Simulation summary

Compound & Space group & System & Method & Maximum host-atom displacement Δr_max [Å] \\
\hline
WMo3Se8 & Pmm2 & neutral W interstitial, 24-atom cell & PBE+D3(BJ) & 1.043 \\
trigonal Ta2NbC3 & P-3m1 & neutral nitrogen interstitial (N(i)), 24-atom supercell & r²SCAN & 0.198 \\
rhombohedral InAlNSb & R3m & neutral interstitial aluminum (Al(i)), 28-atom supercell & PBE & 1.657 \\
t-zirconia & - & neutral interstitial oxygen (O(i)), 24-atom supercell & PBEsol & 1.183 \\
tetragonal Li5ScN2Te & P4/mmm & neutral interstitial lithium (Li(i)), 36-atom supercell & LDA & 0.991 \\
α-zirconium & - & neutral interstitial zirconium (Zr(i)), 36-atom supercell & PBEsol & 0.418 \\
Nb2CSn MAX phase & P63/mmc & neutral interstitial carbon (C(i)), 32-atom supercell & PBEsol & 0.211 \\
15R-SiC & R3m & neutral C interstitial, 40-atom cell & PBEsol & 0.612 \\